LaPtSnSi (space group No. 63)
functional: optB86b-vdW
ΔEf: -1.0 eV/atom

Cd5BeS5Te (space group No. 156)
functional: HSE06
ΔEf: -0.7 eV/atom

GeBi2Te4 (space group No. 160), ordered R3m structure with 30% unlike-atom pairs
functional: rev-vdW-DF2
ΔEf: -0.2 eV/atom
observed: GeBi2Te4 (R-3m): formation enthalpy = -114 kJ/mol, or -0.169 eV/atom

FeGaSn (space group No. 47)
functional: HSE06
remark: not the ground state; doubtful: it includes the strain energy of another functional's geometry
ΔEf: 0.6 eV/atom

BaLaAgS3 (space group No. 63)
functional: WC
remark: doubtful: it includes the strain energy of another functional's geometry
ΔEf: -1.7 eV/atom

TiV2CrC4 (space group No. 160)
functional: PBEsol
ΔEf: -0.5 eV/atom

B5SbAs4 (space group No. 160)
functional: PBEsol
ΔEf: 0.1 eV/atom

Mg3Cd2S2Te3 (space group No. 8)
functional: PET-OMAD-S+D3(BJ) (machine-learned potential)
ΔEf: -0.8 eV/atom

Cs3AsF6 (space group Fm-3m)
functional: HSE06
ΔEf: -2.5 eV/atom

AuS (space group No. 14)
functional: RPA@r2SCAN
ΔEf: -0.1 eV/atom

LiHg2TlS4 (space group No. 121)
functional: PBEsol+D3(BJ)
ΔEf: -0.6 eV/atom

Mg3ZnGe2Si2O12 (space group P1)
functional: r2SCAN
ΔEf: -2.6 eV/atom

Hf5Cr (space group Cmmm)
functional: LDA
remark: doubtful: it includes the strain energy of another functional's geometry
ΔEf: 0.1 eV/atom

Y2Zn2Cu (space group No. 12)
functional: PBEsol
ΔEf: -0.3 eV/atom

Hg3Zn5S6Se2 (space group No. 156)
functional: LDA
remark: doubtful: it includes the strain energy of another functional's geometry
ΔEf: -0.6 eV/atom

GaB2As3 (space group No. 44)
functional: PBEsol
ΔEf: 0.0 eV/atom

LaAuCdAs2 (space group No. 156)
functional: PET-OMAD-S (machine-learned potential)
ΔEf: -0.7 eV/atom

Mg2SnSiAs4 (space group No. 121)
functional: r2SCAN
ΔEf: -0.4 eV/atom

Ni4Al (space group I4/m)
functional: LAK
remark: doubtful: it includes the strain energy of another functional's geometry
ΔEf: -0.2 eV/atom

TiAl3-type InPd3
functional: PET-OMat-S (machine-learned potential)
ΔEf: -0.5 eV/atom

In3Se (space group No. 166)
functional: SevenNet-0 (machine-learned potential)
ΔEf: -0.2 eV/atom

Ni7CuIn4 (space group P-6m2)
functional: MACE-MPA-0 (machine-learned potential)
ΔEf: 0.0 eV/atom

TiW (space group No. 131)
functional: r2SCAN-L
remark: doubtful: it includes the strain energy of another functional's geometry
ΔEf: 0.0 eV/atom

SrCaPt6Al4 (space group No. 191)
functional: r2SCAN
ΔEf: -1.1 eV/atom